First-principles data

Crystal, Case, Method, Net Bader charge on the adsorbate [e], Work function change on adsorption [eV]
"SiMe3(OEt) adsorbed on Ru(0001), with a quarter layer of O in hcp hollows (2×2)", 0.99 intact molecules per nm², r2SCAN+rVV10, 0.06, -1.22